Simulation summary

Crystal  Space group  experimental value  Theory  E_form [eV per atom]
orthorhombic Ca-Ni-Ga compound Ca3Ni5Ga  #74  -  DFT-r2SCAN  -0.2
rhombohedral manganese diboride  #166  MnB2 (P6/mmm): formation enthalpy = -94.2 kJ/mol (298 K)  DFT-r2SCAN  -0.3
orthorhombic barium gadolinium copper telluride BaGdCuTe3  #63  -  DFT-PBE  -1.3
hexagonal rubidium lithium lutetium fluoride Rb2LiLuF6  #186  -  DFT-HSE06  -3.4